At the r²SCAN level, ZrMn3Pd12 [P4/mmm, No. 123] shows a mean Bader charge (Zr) of 1.82 e, a mean Bader charge (Mn) of 0.96 e and a mean Bader charge (Pd) of -0.39 e.
At the r²SCAN level, Ta6CrFe5 [Cmmm] shows a mean Bader charge (Ta) of 0.76 e, a mean Bader charge (Cr) of -0.35 e and a mean Bader charge (Fe) of -0.85 e.
At the r²SCAN level, Fe2Co3Ge [P-3m1] shows a mean Bader charge (Fe) of 0.37 e, a mean Bader charge (Co) of -0.19 e and a mean Bader charge (Ge) of -0.16 e.
At the r²SCAN level, Na2Ba4Mo2O11 [Amm2, No. 38] shows a mean Bader charge (Na) of 0.87 e, a mean Bader charge (Ba) of 1.60 e, a mean Bader charge (Mo) of 2.78 e and a mean Bader charge (O) of -1.25 e.
At the r²SCAN+rVV10 level, La2GaP [Cmcm, No. 63] shows a mean Bader charge (La) of 1.52 e, a mean Bader charge (Ga) of -1.22 e and a mean Bader charge (P) of -1.82 e.
At the r²SCAN level, Sc2Pd5Ge [Pbam, No. 55] shows a mean Bader charge (Sc) of 1.66 e, a mean Bader charge (Pd) of -0.67 e and a mean Bader charge (Ge) of 0.02 e.
According to r²SCAN+rVV10, In4Bi [Cmce, No. 64] has a mean Bader charge (In) of 0.09 e and a mean Bader charge (Bi) of -0.35 e.
At the r²SCAN+U+rVV10 level, LiVCl4 [P-1] shows a mean Bader charge (Li) of 0.91 e, a mean Bader charge (V) of 1.77 e and a mean Bader charge (Cl) of -0.67 e.
According to r²SCAN+rVV10, Ba3Ga2Bi4 [C2/c] has a mean Bader charge (Ba) of 1.29 e, a mean Bader charge (Ga) of 0.22 e and a mean Bader charge (Bi) of -1.07 e.
At the r²SCAN level, CaY2HfN4 [P2/m, No. 10] shows a mean Bader charge (Ca) of 1.42 e, a mean Bader charge (Y) of 1.95 e, a mean Bader charge (Hf) of 2.34 e and a mean Bader charge (N) of -1.92 e.
At the r²SCAN level, Cu2AuSiSe4 [I-42m, No. 121] shows a mean Bader charge (Cu) of 0.47 e, a mean Bader charge (Au) of 0.08 e, a mean Bader charge (Si) of 2.06 e and a mean Bader charge (Se) of -0.77 e.
At the r²SCAN level, Zn4OS3 [P-43m, No. 215] shows a mean Bader charge (Zn) of 1.04 e, a mean Bader charge (O) of -1.26 e and a mean Bader charge (S) of -0.97 e.
According to r²SCAN+rVV10, SrPbHgCl6 [P-31c] has a mean Bader charge (Sr) of 1.64 e, a mean Bader charge (Pb) of 1.37 e, a mean Bader charge (Hg) of 0.97 e and a mean Bader charge (Cl) of -0.66 e.
According to r²SCAN, Y8C3Se3S [R-3m, No. 166] has a mean Bader charge (Y) of 1.70 e, a mean Bader charge (C) of -2.49 e, a mean Bader charge (Se) of -1.50 e and a mean Bader charge (S) of -1.58 e.
According to r²SCAN, BaCoRuP2 [I-4m2, No. 119] has a mean Bader charge (Ba) of 1.32 e, a mean Bader charge (Co) of 0.16 e, a mean Bader charge (Ru) of -0.12 e and a mean Bader charge (P) of -0.68 e.
At the r²SCAN level, Pd6Ag2S [Fm-3m, No. 225] shows a mean Bader charge (Pd) of -0.02 e, a mean Bader charge (Ag) of 0.17 e and a mean Bader charge (S) of -0.22 e.
At the r²SCAN level, NiZnGa4 [P4/mcc, No. 124] shows a mean Bader charge (Ni) of -0.54 e, a mean Bader charge (Zn) of -0.09 e and a mean Bader charge (Ga) of 0.16 e.
According to r²SCAN+U, BiMnO(PO4) [P21/c] has a mean Bader charge (Bi) of 2.00 e, a mean Bader charge (Mn) of 1.60 e, a mean Bader charge (P) of 3.86 e and a mean Bader charge (O) of -1.49 e.
According to r²SCAN, BaAgIn5 [P4/mmm] has a mean Bader charge (Ba) of 1.04 e, a mean Bader charge (Ag) of -0.58 e and a mean Bader charge (In) of -0.09 e.
At the r²SCAN level, Ca2Sn3 [P4/mbm, No. 127] shows a mean Bader charge (Ca) of 1.37 e and a mean Bader charge (Sn) of -0.92 e.
At the r²SCAN level, NaCaP3O9 [P-1, No. 2] shows a mean Bader charge (Na) of 0.90 e, a mean Bader charge (Ca) of 1.69 e, a mean Bader charge (P) of 3.88 e and a mean Bader charge (O) of -1.58 e.
At the r²SCAN level, Fr2KZrOF5 [I4mm, No. 107] shows a mean Bader charge (Fr) of 0.92 e, a mean Bader charge (K) of 0.89 e, a mean Bader charge (Zr) of 2.71 e, a mean Bader charge (O) of -1.29 e and a mean Bader charge (F) of -0.83 e.
According to r²SCAN, Ba2MgPd4Sb3 [P-4m2, No. 115] has a mean Bader charge (Ba) of 1.27 e, a mean Bader charge (Mg) of 1.48 e, a mean Bader charge (Pd) of -0.84 e and a mean Bader charge (Sb) of -0.21 e.
According to r²SCAN, PbGaF5 [C2/c, No. 15] has a mean Bader charge (Pb) of 1.67 e, a mean Bader charge (Ga) of 2.21 e and a mean Bader charge (F) of -0.78 e.